Simulation summary

Cs2PdI2Br4 [I4/mmm], (100) surface, ending in 2 Br over Cs2PdI2, from the bulk band edges by r2SCAN+rVV10 => electron affinity (EA) 5.88 eV
MgTiI4 [P2/m, no. 10] by r2SCAN+U+rVV10 => calculated bandgap in the monolayer limit 2.14 eV, calculated E_g,dir (monolayer) 2.21 eV, calculated E_g (monolayer, with SOC) 2.12 eV
(110) Hg3BeS4 surface [I-42m, no. 121], HgBeS2 termination above S and, on the other side, S termination above 2 Hg by r2SCAN => averaged surface energy E_surf 0.32 J m-2, occupied surface-state level above the bulk VBM 0.14 eV, mean tensile surface stress τ (in-plane average) 0.3 N/m
(111) full-Heusler Ru2TiSi surface, Ti termination above Ru by r2SCAN => work function 3.27 eV
(001) perovskite SrOsO3 surface [Pnma, no. 62], 2 O termination above O by r2SCAN => work function 4.87 eV
orthorhombic Cr2B, isolated Cu impurity by r2SCAN (remark: it replaces Cr) => dissolution energy at saturation 1.20 eV, solute misfit volume 1.3 Å³ per solute atom
(110) Sr4MgFe3O12 surface [Im-3m, no. 229], a half layer of O termination above 2 O and Sr2Fe2O2 by r2SCAN => work function 6.52 eV
BaSrIn2O5 [Ima2, no. 46], substitutionally disordered alloy by r2SCAN => mean atomic volume 16.3 A^3/atom
(001) KPdPS4 surface [P42/mnm, no. 136], a half layer of K termination above S, from the bulk band edges by HSE06 => E_vac − E_VBM 4.85 eV
(001) PdGa5 surface [I4/mcm, no. 140], a half layer of Ga termination above 2 Ga by r2SCAN => surface energy γ 0.85 J m-2
Ag2ZnZr2F14 [C2/m], (100) surface, ending in AgF3 over Zr, from the bulk band edges by HSE06 => E_vac − E_VBM 9.39 eV
(10-11) YMn6Ge6 surface [P6/mmm, no. 191], a half layer of Y termination above Ge by r2SCAN => scalar surface stress ½ Tr f (positive if tensile) 0.1 N/m
AgBi2Se3Cl [P21/m], Bi on Ag's site by HSE06 (remark: further charges may be stable) => (+1/+2) thermodynamic transition level above the valence band edge 1.10 eV, (+1/+2) thermodynamic transition level below the conduction band edge 0.00 eV, (0/+1) thermodynamic transition level above the valence band edge 1.10 eV, (0/+1) thermodynamic transition level below the conduction band edge 0.00 eV
(001) Al2BiAs surface [I-42d, no. 122], a half layer of Al termination above BiAs, from the bulk band edges by r2SCAN+rVV10 => E_vac − E_VBM 5.23 eV
BaNb7O9 [P4/mmm, no. 123], isolated Al impurity by r2SCAN (remark: it replaces Nb) => dissolution energy at saturation 1.67 eV, solute misfit volume -5.3 Å³ per solute atom
(01-12) huntite-type YGa3(BO3)4 surface [R32, no. 155], O termination above GaBO (out of YGaB2O2), O and O, from the bulk band edges by HSE06 => E_vac − E_VBM 8.55 eV